compound; case; method; remark; ΔW_sep per solute atom (Rice-Wang), solute at the most stable site of either fracture surface, negative for embrittlement [eV]; segregation-induced change in ideal work of fracture per unit area, solute at its most stable site on either fracture surface [J/m2]
Mg at the Σ9 (114)[1-10] symmetric tilt grain boundary in fcc Cu; one solute atom per 1.08 nm²; DFT (r2SCAN); only its sign was checked against measurements; -0.29; -0.04